- CH2CCH* → CH2C* + CH* on N/Ti-terminated TiN(100): optB88-vdW//rev-vdW-DF2 (remark: not checked against measurements) reaction energy at infinite separation of the adsorbed species 1.70 eV